Simulation summary

We ran rev-vdW-DF2 on CH3NCNCH3 adsorbed on Si-terminated CoSi2(111) precovered with 5.4 Cl per nm² (1.12 nm² cell) (remark: the surface itself rearranges; the layer has a lower arrangement that the search missed) and found that its shortest N-Si distance (adsorbate N, surface Si) is 1.80 Å, its shortest C-Co distance (adsorbate C, surface Co) is 1.95 Å, its shortest C-Si distance (adsorbate C, surface Si) is 2.33 Å and its longest C-N bond length in the adsorbate is 1.47 Å.